{"compound": "α-bismuth monoiodide", "space_group": "C2/m", "system": "started as C2/m (form 2)", "method": "PBE+D3(BJ)", "formation energy from the elements [eV atom⁻¹]": -0.50}
{"compound": "AsGa3P2", "space_group": "P3m1", "method": "PBEsol", "remark": "doubtful: it includes the strain energy of another functional's geometry", "formation energy from the elements [eV atom⁻¹]": -0.36}
{"compound": "In3Al2As4Bi", "space_group": "R3m", "method": "PBE", "formation energy from the elements [eV atom⁻¹]": -0.20}
{"compound": "CoAg", "space_group": "P-6m2", "method": "r2SCAN", "remark": "doubtful: it includes the strain energy of another functional's geometry", "formation energy from the elements [eV atom⁻¹]": 0.42}
{"compound": "HfO6SnSr2", "space_group": "I4/m", "method": "PBE", "formation energy from the elements [eV atom⁻¹]": -2.82}
{"compound": "AsGa2P4Sb3", "space_group": "R3m", "method": "PET-MAD-S 1.6 (machine-learned potential)", "formation energy from the elements [eV atom⁻¹]": 0.03}
{"compound": "Si5C7", "space_group": "Cm", "method": "SevenNet-l3i5 (machine-learned potential)", "formation energy from the elements [eV atom⁻¹]": 0.40}
{"compound": "AlAs6GaIn4", "space_group": "Cm", "method": "LDA", "formation energy from the elements [eV atom⁻¹]": -0.25}
{"compound": "CdIrTh", "space_group": "P-62m", "method": "r2SCAN", "formation energy from the elements [eV atom⁻¹]": -0.67}
{"compound": "AlAs2Ga2Sb", "space_group": "P3m1", "method": "PET-OMat-S (machine-learned potential)", "formation energy from the elements [eV atom⁻¹]": -0.28}
{"compound": "Ag2PbSnS4", "space_group": "C2/m", "method": "PBEsol", "formation energy from the elements [eV atom⁻¹]": -0.30}
{"compound": "SeTeTi", "space_group": "P-3m1", "method": "PBE+D3(BJ)", "formation energy from the elements [eV atom⁻¹]": -0.79}
{"compound": "PbSi", "space_group": "Fm-3m", "method": "PET-OMAD-S (machine-learned potential)", "formation energy from the elements [eV atom⁻¹]": 0.49}
{"compound": "CuInNiSn", "space_group": "F-43m", "method": "PBEsol", "formation energy from the elements [eV atom⁻¹]": 0.32}
{"compound": "ZrN (zirconium mononitride)", "space_group": "P6_3/mmc", "experimental value": "ZrN (Fm-3m): formation enthalpy = -368.4 kJ/mol (298 K)", "method": "r2SCAN", "formation energy from the elements [eV atom⁻¹]": -1.95}
{"compound": "ZrSi2C2Sn", "space_group": "P3m1", "method": "PET-OMAD-S (machine-learned potential)", "formation energy from the elements [eV atom⁻¹]": 0.27}
{"compound": "La2CH2", "space_group": "I-4m2", "method": "PBEsol", "formation energy from the elements [eV atom⁻¹]": -0.08}
{"compound": "C3Ge2Sn2V3", "space_group": "P3m1", "method": "PBE", "formation energy from the elements [eV atom⁻¹]": 0.68}
{"compound": "MgZnO2", "space_group": "P3m1", "system": "P3m1 order with 38% unlike pairs", "method": "PBEsol", "formation energy from the elements [eV atom⁻¹]": -2.10}
{"compound": "MoNbSSeTe2", "space_group": "P3m1", "method": "rev-vdW-DF2", "formation energy from the elements [eV atom⁻¹]": -0.60}
{"compound": "O6Pb2RuTi", "space_group": "Pmm2", "method": "PBE", "formation energy from the elements [eV atom⁻¹]": -1.60}
{"compound": "Pt3TeSe3S2", "space_group": "R3", "method": "PBE", "remark": "doubtful: it includes the strain energy of another functional's geometry", "formation energy from the elements [eV atom⁻¹]": -0.33}
{"compound": "Pb2BiTaO6", "space_group": "Pmm2", "method": "PBE", "remark": "doubtful: it includes the strain energy of another functional's geometry", "formation energy from the elements [eV atom⁻¹]": -1.62}
{"compound": "Nb3VCN3", "space_group": "Pmm2", "method": "PET-OMAD-S (machine-learned potential)", "formation energy from the elements [eV atom⁻¹]": -1.03}